Calculated properties

Bi₂Te₃(0001) (R-3m) on a Cs₂HgO₂(101) (I4/mmm) substrate
functional: r²SCAN+rVV10
interfacial work of separation: 0.20 J m⁻²
smallest cross-interface atomic separation: 3.83 angstrom
potential step due to the interface dipole: 1.26 eV

Ba₂CaWO₆(001) (I4/m) with a Cr(100) (Im-3m) overlayer
functional: r²SCAN+rVV10 with HSE06 band edges
remark: this method failed a lab check: a barrier's change between two metals on one substrate
E_c − E_F at the interface: 1.71 eV
E_F − E_v at the interface: 2.54 eV

PdAs₂(110) (Pa-3) on a LaLuO₃(001) (Pnma) substrate
functional: r²SCAN+rVV10
smallest cross-interface atomic separation: 2.17 angstrom
potential step due to the interface dipole: 0.94 eV

LaN(100) (Fm-3m)/CuGaS₂(101) (I-42d) heterointerface
functional: r²SCAN+rVV10 with HSE06 band edges
valence band discontinuity ΔE_v (positive if higher in the film): 1.15 eV
conduction band discontinuity ΔE_c (positive if higher in the film): -0.39 eV

RhO2 on ZnO(10-10)
functional: r²SCAN with HSE06 band edges
remark: this method failed its lab check
E_c − E_F at the interface: 0.95 eV
E_F − E_v at the interface: 1.55 eV

crystalline W3Ti on amorphous ZrO2 with 2 O/nm² between them
functional: r2SCAN
remark: a learned potential made the glass; this method failed its lab check
effective work function (EWF): 3.872 eV

Cu on a Si(111) substrate
functional: r²SCAN with HSE06 band edges
E_c − E_F at the interface: 0.71 eV
E_F − E_v at the interface: 0.41 eV
expt.: Cu on Si: Schottky barrier for electrons = 0.62 eV (n-type Si, about 0.5 ohm cm, photoemission), Schottky barrier for holes = 0.46 eV ((111) face, p-type, substrate heated during deposition, I-V)

ErSi on a SiGe(100) substrate
functional: r2SCAN
interfacial energy per unit area (γ_int): 0.94 J m⁻²

P21/c Ag2SiS3(001) on F-43m InSb(100)
functional: r²SCAN+rVV10
interfacial work of separation: 0.90 J m⁻²
smallest cross-interface atomic separation: 2.65 angstrom
potential step due to the interface dipole: 0.07 eV

PtSe₂(0001) (P-3m1) on a Si₃N₄(0001) (P6₃/m) substrate
functional: r²SCAN+rVV10
remark: this method failed a lab check: work of separation
interfacial work of separation: 0.65 J m⁻²

ErNiSb(100) (F-43m) with a TaSi₂(10-10) (P6₄22) overlayer
functional: r²SCAN+rVV10 with HSE06 band edges
remark: this method failed a lab check: a barrier's change between two metals on one substrate; 4f levels left out
E_c − E_F at the interface: 0.12 eV
E_F − E_v at the interface: 0.28 eV

P21 HfZrO4(001) on Fm-3m TaC(100)
functional: r²SCAN+rVV10
remark: an idealized interface; this method failed its lab check
frozen-ion inverse interfacial capacitance: -0.2 m²/F
clamped-ion equivalent oxide thickness change ΔEOT: -0.1 angstrom